DFT results

TaMoSe4 (space group C2/m), sheet, 1 layer by PBE+D3(BJ) -> cleavage energy E_cl 0.59 J/m²
GeCS4 (space group I-4), Al_Ge, sublattice concentration 1/5 by GGA-PBEsol -> substitutional energy -0.65 eV